Simulation summary

Compound	Case	Functional	Remark	Result
otherwise clean Si(001)-2×1 with its in-plane lattice constant strained by +1.5%	reaction H* + H* → H2(g) (recombinative desorption) at neighbouring atoms of two dimers in one row (Si-H and Si-H), A = 2.44 nm² per surface cell	RPBE//r2SCAN+rVV10	r2SCAN+rVV10 missed its lab check on barriers; a bare dimer is flat rather than buckled in some state; on this stretched face a flat dimer may be lower	ΔE‡ 2.06 eV; barrier for the back reaction of the adsorbed products 0.21 eV
hydroxylated α-cristobalite SiO2(101) (4.9 OH/nm², single silanols)	etch step (*O)3Si(NH2) + HCl(g) → (*O)2SiCl(NH2) + *OH (HCl breaking the Si-O back bond), simulation cell of 1.63 nm²	HSE06-D3(BJ)//r2SCAN+rVV10 with a CCSD(T) cluster correction	r2SCAN+rVV10 missed its lab check on barriers	ΔE‡ relative to the adsorbed reactants 1.63 eV; ΔE‡ measured from the separated reactants 1.25 eV; E_a (reverse) 0.12 eV; largest energy rise from any state to a later one on the reaction profile (overall barrier) 1.63 eV